First-principles data

According to LDA, Mg2Ge2P3As (space group Amm2) (P1 order with 50% unlike pairs) (remark: doubtful: it includes the strain energy of another functional's geometry) has a formation energy of -0.2 eV per atom.

According to MS-PBEl, WPt2S4Se2 (space group P3m1) (remark: doubtful: it includes the strain energy of another functional's geometry) has a formation energy of -0.2 eV per atom.

According to HSE06, Sb₂Au₂Sn (space group P3m1) (remark: doubtful: it includes the strain energy of another functional's geometry) has a formation energy of 0.1 eV per atom.

According to r2SCAN+rVV10, HfNbMoS₆ (space group R3) (remark: not the ground state) has a formation energy of -1.3 eV per atom.

According to PET-OMat-S (machine-learned potential), HfSe₂ (space group Pa3̄) (remark: doubtful: it includes the strain energy of another functional's geometry) has a formation energy of -1.0 eV per atom.

According to HSE06+D3(BJ), GaAlBi₂ (space group P6₃mc) (remark: doubtful: it includes the strain energy of another functional's geometry) has a formation energy of 0.3 eV per atom.

According to PBEsol, Cu₇Au₂ (space group P3̄1m) has a formation energy of 0.0 eV per atom.

According to r2SCAN+rVV10, TaW₃Se₅Te₃ (space group P3m1) has a formation energy of -0.3 eV per atom.

According to r2SCAN, TaNi7 (space group P-6m2) has a formation energy of -0.1 eV per atom.

At the PBEsol level, Bi2HfN2S2 (space group I4/mmm) shows a formation energy of -0.5 eV per atom.

According to MACE-MPA-0 (machine-learned potential), Be₂SnGeAs₄ (space group I4̄) has a formation energy of -0.2 eV per atom.

According to PBEsol, TaNbWRu3 (space group P4mm) has a formation energy of -0.1 eV per atom.